Computed values

Task: estimate the DFT (r2SCAN) result for AlTaCd2B8 (#191) (fixed Mg2TaAlB8 cell).
Answer: mean distance to the closest neighbouring atom 1.983 Å and mean Cd-site bond distance (CN = 12) 2.587 Å

Q: What does DFT (LDA) give for ordered Cd0.25Hg0.75S0.25Te0.75 (#160)?
A: The wavenumber of the lowest-lying optical phonon at the Brillouin zone centre (negative if imaginary) is 16.84 cm⁻¹.

Q: What does DFT (r2SCAN) give for Zn3Pt2Nb (#123) (fixed NbNi2Zn3 cell)?
A: The e-ph resistivity at 300 K (I ∥ ab) is 7.310 μΩ cm, the e-ph resistivity at 300 K (I ∥ c) is 9.910 μΩ cm, the electron-phonon mass enhancement parameter λ is 0.223 and the electron mean free path at 300 K is 24.28 nm.

Q: What does PET-MAD-S 1.6 (machine-learned potential) give for PdNbGe (#186)?
A: The volume is 16.1 A^3/atom.

Task: estimate the optB88-vdW result for YHCl2 (#194) (remark: without LO-TO splitting).
Answer: ω_max(Γ) 1248 cm⁻¹

Q: What does DFT-PBEsol give for SrAgO2 (P4/mmm)?
A: The Debye temperature from elastic constants is 387.7 K.

Task: estimate the hybrid DFT (HSE06) result for ZrKRb2OF5 (#107).
Answer: calculated bandgap 6.26 eV

Task: estimate the DFT-PBEsol result for Co2Ba2OSe2F2 (#139).
Answer: volume 17.7 A^3/atom

Q: What does PET-OMat-S (machine-learned potential) give for K3Rb3Te2SSe3 (#146)?
A: The arithmetic mean of the Voigt and Reuss shear moduli is 6.12 GPa, the Young's modulus E in the Hill approximation is 15.86 GPa, the maximum phonon frequency at Γ (simulation cell) is 335.5 cm⁻¹, the energy of mixing ΔE_mix (reference states: RbKTeSe and RbKSSe, both in space group P3m1) is 4.619 meV atom⁻¹, the Poisson's ratio (Hill) is 0.296 and the vL (polycrystal) is 2.624 km/s.

Q: What does vdW-DF3-opt1 give for Mg4CsPAs2 (#123) (under 4.5 GPa pressure)?
A: The volume is 22.8 A^3/atom.

Q: What does DFT (r2SCAN) give for ordered K3Au2Br0.5Cl0.5 (#139)?
A: The calculated bandgap is 0.60 eV.

Q: What does DFT-PBEsol give for Al4CuPdSc2 (#38)?
A: The Debye temperature from elastic constants is 491.6 K.

Task: estimate the Stillinger-Weber (force field) result for ordered HgS0.6Se0.2Te0.2 (#160).
Answer: arithmetic mean of the Voigt and Reuss shear moduli 18.98 GPa, Young's modulus E in the Hill approximation 51.30 GPa, stiffness matrix element C11 82.79 GPa, stiffness matrix element C12 44.62 GPa, stiffness matrix element C13 42.94 GPa and stiffness matrix element C33 91.52 GPa

Q: What does PET-OMat-S (machine-learned potential) give for GaAl2PdSr2 (#187)?
A: The formation enthalpy is -0.48 eV/atom.

Task: estimate the DFT-PBEsol result for Pd4TiW (#123).
Answer: DOS within ~0.2 eV of EF 0.828 states/eV per atom, arithmetic mean of the Voigt and Reuss shear moduli 82.19 GPa, Young's modulus E in the Hill approximation 218.1 GPa, stiffness matrix element C11 338.7 GPa, stiffness matrix element C12 119.6 GPa and stiffness matrix element C13 167.2 GPa

Task: estimate the DFT (r2SCAN) result for Y3LaMg2 (#123).
Answer: DOS within ~0.4 eV of EF 1.174 states/eV per atom, maximum phonon frequency at Γ (simulation cell) 227.4 cm⁻¹ and energy of mixing ΔE_mix (reference states: MgLa2 and MgY2, both in space group P4/mmm) 0.299 meV atom⁻¹

Q: What does LAK give for In4N3P (#6) (remark: doubtful: it includes the strain energy of another functional's geometry)?
A: The formation enthalpy is -0.13 eV/atom.

Q: What does hybrid DFT (HSE06) give for Ga3PAsSb (#44)?
A: The calculated smallest direct gap is 1.065 eV.

Q: What does MACE-MPA-0 (machine-learned potential) give for HfNbCN (#119) (remark: without LO-TO splitting)?
A: The ω_max(Γ) is 624 cm⁻¹.

Q: What does PET-OMat-S (machine-learned potential) give for PdPt5Fe2 (I4/mmm) (remark: not the ground state)?
A: The formation enthalpy is -0.20 eV/atom.

Task: estimate the DFT-PBEsol result for RuCs2Br5Cl (#107) (remark: doubtful: the cell and its end members may not have kept one structure).
Answer: energy of mixing ΔE_mix (reference states: Cs2RuBr6 and Cs2RuCl6, both in space group Fm-3m) 2.265 meV atom⁻¹

Task: estimate the DFT (r2SCAN) result for Sc2YLi3S3Te3 (#157).
Answer: volume 24.8 A^3/atom

Q: What does DFT (r2SCAN) give for Zn2In (#12) (remark: doubtful)?
A: The average band velocity magnitude at EF is 15.49 10⁵ m/s.

Task: estimate the DFT (r2SCAN) result for Hf2PtAl3 (Cmmm) (on the lattice of Ti2PtAl3).
Answer: mean distance to the closest neighbouring atom 2.718 Å and mean Hf-site bond distance (CN = 12) 2.808 Å